Simulation summary

According to HSE06, trigonal IrMgLaO6 [P312] has a calculated gap of one spin of 1.18 eV. At the r2SCAN level, monoclinic Na6Ge2S7 [C2/c] shows a mean Bader basin volume (Na) of 10.2 Å³, a mean Bader basin volume (Ge) of 12.8 Å³ and a mean Bader basin volume (S) of 36.9 Å³. According to r2SCAN, ZrNiAl [P-62c] has a calculated band gap of 0.0 eV. According to r2SCAN, tetragonal Rh6RuTi [P4/mmm] has a permittivity at 633 nm (ε1) of -20 and a permittivity at 633 nm (ε2) of 50. According to r2SCAN, monoclinic AlZn3Ni2La2 [Cm] has a unscreened plasma energy of free electrons of 3.22 eV, a least unscreened plasma energy over polarisations of 2.57 eV, a lowest plasmon of 13.05 eV, a sunlight absorbed by an opaque piece of 41 %, a daylight through a 10 nm film of 19 % and a width of hyperbolic range of 0.00 eV. At the r2SCAN level, Ir-193 Moessbauer spectrometry of orthorhombic ZnIrLa [Pnma] shows a mean isomer shift against Ir metal of 1.78 mm/s. According to r2SCAN+rVV10, C30H28B2N2O4 [P-1] has a nearest neighbours (C–H) of 1.08 Å, a nearest neighbours (C–N) of 1.29 Å, a nearest neighbours (C–O) of 1.32 Å, a nearest neighbours (C–C) of 1.38 Å and a nearest neighbours (B–O) of 1.44 Å. According to r2SCAN, orthorhombic Ba2GeN2 [Cmce] has an electrons per atom (filled shells, N 2p) of 4.4 and a band centre from the Fermi level (filled shells, N 2p) of -2.32 eV.